Calculated properties

At the r²SCAN level, Tl2PbScIn3S8 in C2/m shows a D_calc of 5.69 g/cc, a cohesive energy of the solid of 3.70 eV/atom and a N(EF) of 0.016 per eV per atom.